Simulation summary

1. baddeleyite-type HfO2, indium replacing hafnium neighboring yttrium replacing hafnium, charge -1, spin 1/2, about C1 symmetry, nucleus: Hf with 7 O at 2.03 to 2.24 Å, 2.13 Å from the atom with the most spin: PBEsol on HSE06 geometries (remark: this charge is never the stable one; the isotropic part lacks core polarization) isotropic ¹⁷⁷Hf hyperfine coupling a -13.4 MHz, axial ¹⁷⁷Hf hyperfine coupling b (A∥ = a + 2b) -0.03 MHz
2. ordered Hf0.5Zr0.5O2 (space group Pc), yttrium replacing zirconium, polar orthorhombic phase, Hf and Zr in alternate (001) planes, charge 0, spin 1/2, about C1 symmetry, nucleus: Hf with 7 O at 2.09 to 2.24 Å, 2.11 Å from the atom with the most spin: DD-PBE0 on HSE06 geometries (remark: a lower, rearranged state exists; the isotropic part lacks core polarization) isotropic ¹⁷⁷Hf hyperfine coupling a -17.9 MHz, axial ¹⁷⁷Hf hyperfine coupling b (A∥ = a + 2b) -0.58 MHz
3. zircon-type HfO4Si, aluminum replacing silicon neighboring nitrogen replacing oxygen, charge +3, spin 1/2, about C1 symmetry, nucleus: Hf with 8 O at 2.00 to 2.41 Å, 3.29 Å from the atom with the most spin: HSE06 (remark: the isotropic part lacks core polarization) isotropic ¹⁷⁷Hf hyperfine coupling a 21.3 MHz, axial ¹⁷⁷Hf hyperfine coupling b (A∥ = a + 2b) 3.00 MHz